{"compound": "inward diffusion of O at the Ru(10-10) surface", "system": "the most weakly bound atom of an adsorbed layer of 10.1 O atoms/nm² (7 per cell), with the others left on the surface, from its most stable site on the surface to that up to 2.15 Å deep", "method": "BEEF-vdW + harmonic transition-state theory on rescaled rev-vdW-DF2 geometries and vibrations", "remark": "not checked against measurements; a lower route may have been missed; the saddle leads to a state with another adatom moved", "log10 of the rate constant in s⁻¹ (200 °C)": -15.5, "log10 of the rate constant in s⁻¹ (300 °C)": -10.5, "log10 of the rate constant in s⁻¹ (400 °C)": -7.1}
{"compound": "H migration (inward) at Al3Ti(110) (Al termination)", "system": "the most weakly bound atom of an adsorbed layer of 10.0 H atoms/nm² (7 per cell), with the others left on the surface, from its most stable site up to 2.15 Å deep to that 2.15 to 5 Å deep, no tunneling", "method": "r2SCAN+rVV10 + harmonic transition-state theory on rescaled rev-vdW-DF2 geometries and vibrations", "remark": "not checked against measurements", "log10 of the rate constant in s⁻¹ (200 °C)": 1.9, "log10 of the rate constant in s⁻¹ (300 °C)": 3.8, "log10 of the rate constant in s⁻¹ (400 °C)": 5.2}
{"compound": "migration of atomic fluorine into the Mo(321) stepped surface", "system": "the most weakly bound atom of an adsorbed layer of 10.8 F atoms/nm² (6 per cell), with the others left on the surface, from its most stable site on the surface to that up to 2.15 Å deep", "method": "RPBE + harmonic transition-state theory on rescaled rev-vdW-DF2 geometries and vibrations", "remark": "not checked against measurements; a lower route may have been missed", "log10 of the rate constant in s⁻¹ (200 °C)": -41.6, "log10 of the rate constant in s⁻¹ (300 °C)": -32.2, "log10 of the rate constant in s⁻¹ (400 °C)": -25.5}
{"compound": "amorphous silicon nitride with excess silicon and 13 at.% incorporated H (SiN:H, simulated as Si52N56H16)", "system": "reaction Si-H + H2 → Si-H + H2 of one molecule with one Si-H bond, at one 1.5 Å bond picked for a low transition state, with the attacked Si bonded to 1 H, 1 N and 2 Si, and the leaving H to 1 Si", "method": "transition-state theory on r2SCAN+rVV10", "remark": "not checked against measurements; the glass is a bond-switching model; may be several orders of magnitude too high; a higher saddle may lie on the way; no tunnelling or back reaction", "log10 of the rate constant in s⁻¹ (once the molecule is beside the bond, 25 °C)": -1.4, "log10 of the rate per bond in s⁻¹ (in equilibrium with the gas at 1 bar, 25 °C)": -33.0}
{"compound": "O out-diffusion at Sc-terminated ScSi(010)", "system": "axes c < a < b, 1.7 O atoms/nm², from its most stable site 2.15 to 4.3 Å deep to that up to 2.15 Å deep", "method": "rev-vdW-DF2 + harmonic transition-state theory", "remark": "not checked against measurements; run without spin, though it may be magnetic", "log10 of the rate constant in s⁻¹ (200 °C)": 0.7, "log10 of the rate constant in s⁻¹ (300 °C)": 2.8, "log10 of the rate constant in s⁻¹ (400 °C)": 4.3}
{"compound": "S out-diffusion at the Al/Rh-terminated RhAl(110) surface", "system": "1.3 S atoms/nm², from its most stable site 2.15 to 4.3 Å deep to that on the surface", "method": "BEEF-vdW + harmonic transition-state theory on rescaled rev-vdW-DF2 geometries and vibrations", "remark": "not checked against measurements; metastable, as a structure with a displaced host atom lies lower; the saddle leads to a state with a displaced host atom", "log10 of the rate constant in s⁻¹ (200 °C)": 11.9, "log10 of the rate constant in s⁻¹ (300 °C)": 12.1, "log10 of the rate constant in s⁻¹ (400 °C)": 12.2}
{"compound": "outward F diffusion at W(100)", "system": "1.2 F atoms/nm², from its most stable site 2.15 to 4.3 Å deep to that up to 2.15 Å deep", "method": "r2SCAN+rVV10 + harmonic transition-state theory on rescaled rev-vdW-DF2 geometries and vibrations", "remark": "not checked against measurements", "log10 of the rate constant in s⁻¹ (200 °C)": 12.4, "log10 of the rate constant in s⁻¹ (300 °C)": 12.5, "log10 of the rate constant in s⁻¹ (400 °C)": 12.6}
{"compound": "Cl penetration into Ti5Si3(0001) (Si/Ti termination)", "system": "2.1 Cl atoms/nm², from its most stable site up to 2.15 Å deep to that 2.15 to 4.3 Å deep", "method": "r2SCAN+rVV10 + harmonic transition-state theory on rescaled rev-vdW-DF2 geometries and vibrations", "remark": "not checked against measurements; the slab may have a lower magnetic state; run without spin, though it may be magnetic", "log10 of the rate constant in s⁻¹ (200 °C)": -21.4, "log10 of the rate constant in s⁻¹ (300 °C)": -15.5, "log10 of the rate constant in s⁻¹ (400 °C)": -11.3}
{"compound": "borophosphosilicate glass (BPSG) with 3 B and 2 P atoms per 14 Si atoms (Si28B6P4O75 cell)", "system": "reaction P=O + H2 → P(H)-OH of one molecule with one P=O bond, at one 1.45 Å bond picked as typical, with the attacked P bonded to O at 1.45, O at 1.57, O at 1.57 and O at 1.58 Å, and the double bond's O to 1 P", "method": "transition-state theory on r2SCAN+rVV10", "remark": "not checked against measurements; the glass is a bond-switching model; may be several orders of magnitude too high; no tunnelling or back reaction", "log10 of the rate constant in s⁻¹ (once the molecule is beside the bond, 25 °C)": -27.0, "log10 of the rate per bond in s⁻¹ (in equilibrium with the gas at 1 bar, 25 °C)": -30.6}
{"compound": "F out-diffusion at the Si/Ti-terminated TiSi(210) surface", "system": "axes b < c < a, the most weakly bound atom of an adsorbed layer of 5.1 F atoms/nm² (5 per cell), with the others left on the surface, from its most stable site 2.15 to 4.3 Å deep to that up to 2.15 Å deep", "method": "r2SCAN+rVV10 + harmonic transition-state theory on rescaled rev-vdW-DF2 geometries and vibrations", "remark": "not checked against measurements", "log10 of the rate constant in s⁻¹ (200 °C)": 2.6, "log10 of the rate constant in s⁻¹ (300 °C)": 4.4, "log10 of the rate constant in s⁻¹ (400 °C)": 5.7}
{"compound": "H migration (inward) at ZrSi2(021) (Si termination)", "system": "axes c < a < b, the most weakly bound atom of an adsorbed layer of 9.8 H atoms/nm² (6 per cell), with the others left on the surface, from its most stable site on the surface to that up to 2.58 Å deep, no tunneling", "method": "RPBE + harmonic transition-state theory on rescaled rev-vdW-DF2 geometries and vibrations", "remark": "not checked against measurements", "log10 of the rate constant in s⁻¹ (200 °C)": 0.9, "log10 of the rate constant in s⁻¹ (300 °C)": 3.0, "log10 of the rate constant in s⁻¹ (400 °C)": 4.5}
{"compound": "N out-diffusion at Al-terminated Al3Ta(110)", "system": "the most weakly bound atom of an adsorbed layer of 4.3 N atoms/nm² (3 per cell), with the others left on the surface, from its most stable site 2.15 to 5 Å deep to that up to 2.15 Å deep", "method": "rev-vdW-DF2 + harmonic transition-state theory", "remark": "not checked against measurements", "log10 of the rate constant in s⁻¹ (200 °C)": 5.9, "log10 of the rate constant in s⁻¹ (300 °C)": 7.1, "log10 of the rate constant in s⁻¹ (400 °C)": 8.0}
{"compound": "H out-diffusion at Al-terminated NiAl(100)", "system": "the most weakly bound atom of an adsorbed layer of 10.6 H atoms/nm² (7 per cell), with the others left on the surface, from its most stable site 2.15 to 4.3 Å deep to that up to 2.15 Å deep, no tunneling", "method": "BEEF-vdW + harmonic transition-state theory on rescaled rev-vdW-DF2 geometries and vibrations", "remark": "not checked against measurements", "log10 of the rate constant in s⁻¹ (200 °C)": 7.6, "log10 of the rate constant in s⁻¹ (300 °C)": 8.6, "log10 of the rate constant in s⁻¹ (400 °C)": 9.2}